Simulation summary

Q: What does r2SCAN+rVV10 give for monoclinic HfSbSiSe6 (P21/c) (no spin)?
A: The volumetric mass density is 5.64 g cm⁻³, the cohesive energy of the solid is 4.13 eV/atom and the density of states at the Fermi energy is 0.156 per eV per atom.

Q: What does r2SCAN+U give for orthorhombic VAl2O4 (Pbcm)?
A: The volume is 10 Å³/atom.